{"formula": "CaMgPH", "sg": "R-3m", "case": "(11-20)-plane biaxial strain: +1%", "xc": "HSE06", "remark": "without LO-TO splitting", "highest-frequency Γ mode without LO–TO splitting [1/cm]": 1159}
{"formula": "ordered ZnS0.4Se0.2Te0.4", "sg": "R3m", "case": "+1% uniaxial strain parallel to [1-100]", "xc": "r2SCAN", "remark": "without LO-TO splitting", "highest-frequency Γ mode without LO–TO splitting [1/cm]": 326}
{"formula": "wolframite-type ScTaO4", "sg": "P2/c", "xc": "r2SCAN+D3(BJ)", "remark": "without LO-TO splitting", "highest-frequency Γ mode without LO–TO splitting [1/cm]": 837}
{"formula": "SrPt2Hg3", "sg": "P6/mmm", "case": "shear strain of +1.12% between the [0001] and [11-20] directions", "xc": "HSE06", "remark": "without LO-TO splitting", "highest-frequency Γ mode without LO–TO splitting [1/cm]": 163}
{"formula": "Ta7Pt", "sg": "I4/mmm", "case": "-1% uniaxial strain parallel to [100]", "xc": "EAM (force field)", "remark": "without LO-TO splitting", "highest-frequency Γ mode without LO–TO splitting [1/cm]": 160}
{"formula": "Fe7Al2", "sg": "P-3m1", "xc": "MEAM (force field)", "remark": "without LO-TO splitting", "highest-frequency Γ mode without LO–TO splitting [1/cm]": 348}
{"formula": "GdPdZn2Al", "sg": "Imm2", "xc": "r2SCAN", "remark": "without LO-TO splitting", "highest-frequency Γ mode without LO–TO splitting [1/cm]": 275}
{"formula": "Be3Hg2ZnS6", "sg": "P3m1", "case": "-3.6% biaxial strain in (0001), no Poisson relaxation", "xc": "PBEsol", "remark": "without LO-TO splitting", "highest-frequency Γ mode without LO–TO splitting [1/cm]": 671}
{"formula": "CsIBr2", "sg": "R-3m", "xc": "PET-OMAD-S+D3(BJ) (machine-learned potential)", "remark": "without LO-TO splitting", "highest-frequency Γ mode without LO–TO splitting [1/cm]": 177}
{"formula": "AuSnSb", "sg": "P3m1", "case": "at 3 GPa", "xc": "vdW-DF-cx", "remark": "without LO-TO splitting", "highest-frequency Γ mode without LO–TO splitting [1/cm]": 142}
{"formula": "V2MoAu", "sg": "P4/mmm", "case": "fixed Ti2MoAu cell", "xc": "PET-MAD-S 1.6 (machine-learned potential)", "remark": "without LO-TO splitting", "highest-frequency Γ mode without LO–TO splitting [1/cm]": 237}
{"formula": "Ni2Co3Pd", "sg": "P-6m2", "case": "(11-20)-plane biaxial strain: -0.5%", "xc": "EAM (force field)", "remark": "without LO-TO splitting", "highest-frequency Γ mode without LO–TO splitting [1/cm]": 310}